PBE+D3 gives SnS2 (P63/mmc) a mean atomic volume of 22.7 Å^3/atom.

PET-OMat-S (machine-learned potential) gives TaZn₂ (#65) a mean atomic volume of 15.6 Å^3/atom.

When Hf0.5Ti0.5O2 (orthorhombic, Pbcn) is measured, the optical gap is 3.42 eV (film, annealed, indirect allowed transition, XPS Hf:Ti 0.38:0.62, optical absorption). HSEsol predicts that ordered Hf₀.₅Ti₀.₅O₂ (#88) has a theoretical band gap Eg of 4.88 eV.

r²SCAN predicts that SrPd2As2 (I4/mmm) (at 2 GPa) has a lowest optical-branch frequency at the BZ center (negative for an imaginary mode) of 40.20 cm⁻¹.

LDA gives TiNbAl₄ (#38) a theoretical band gap Eg of 0.00 eV.

PBE gives Ta₃Co₃Ge₂Si (#174) a density of states within about 0.2 eV of the Fermi energy of 0.770 states/eV per atom.

MACE-MPA-0+D3(BJ) (machine-learned potential) gives ZnCuSn₂O₆ (#8) (remark: doubtful: it relaxed to a cell whose proportions differ from the given one's by over 8%) a modulus of rigidity (Hill average) of 31.61 GPa, a Hill Young's modulus EH of 82.95 GPa, a polycrystalline Poisson's ratio ν (Hill average) of 0.312, an isotropic aggregate VP of 4.310 km/s, a S-wave velocity of the polycrystalline material of 2.253 km/s and a θD from the mean sound velocity of 324.8 K.

HSE06@PBE predicts that Al3P2As (P3m1) (-2.4% biaxial strain in the (0001) plane, other dimensions held) has a theoretical band gap Eg of 1.80 eV.

r²SCAN+D3(BJ) predicts that ordered In₀.₄Al₀.₆As (#160) has a conduction-band effective mass of 0.09 m_e.

revPBE predicts that PtCoGeSi (#31) has a density of states within about 0.2 eV of the Fermi energy of 0.256 states/eV per atom.

PBE gives ordered SnGe₁.₅Si₀.₅N₄ (#8) (under uniaxial strain of +2.4% in the [001] direction) a theoretical band gap Eg of 0.98 eV.

PBE gives Rb4Br3Cl (Pm-3m) a lowest optical-branch frequency at the BZ center (negative for an imaginary mode) of 33.54 cm⁻¹.

SevenNet-0+D3(BJ) (machine-learned potential) gives Cd2HfSnO6 (C2/m) (remark: without LO-TO splitting) a maximum zone-center phonon frequency (no LO-TO splitting) of 733 cm⁻¹.

r²SCAN gives K₂CuSbCl₆ (#225) a ρ of 2.958 g/cm^3, an avg. NN distance rNN of 2.715 Å, a length of lattice vector a of 10.22 Å and a mean bond length between the Cl site and its 2 nearest neighbours of 2.556 Å.

r²SCAN gives Pb₂ZrSnO₆ (#123) (pressure: 4 GPa) a volume change of -2.201 %.

SevenNet-0 (machine-learned potential) predicts that CdTe (#194) has a relative energy vs. the sphalerite-type polymorph of 198.7 meV per atom.